DFT results

Within rev-vdW-DF2, Al$_3$W$_8$C (P422) (remark: doubtful: it includes the strain energy of another functional's geometry) is found to have an energy of mixing from W2Al and W2C in the I4/mcm structure of 63.77 meV/atom.